Computed values

Ag6GeSO8 (space group I41/amd), tellurium atom occupying a silver lattice site (5-fold site), substitution level 1/12; DFT (r2SCAN); calculated E_gap (HOMO-LUMO) 0.139 eV